{"formula": "Sc6Sn5", "sg": "Ibam", "xc": "DFT-r2SCAN", "N(EF) including spin-orbit coupling [per eV per atom]": 0.65}
{"formula": "Pd8CuSb2", "sg": "Immm", "xc": "DFT-r2SCAN", "N(EF) including spin-orbit coupling [per eV per atom]": 0.32}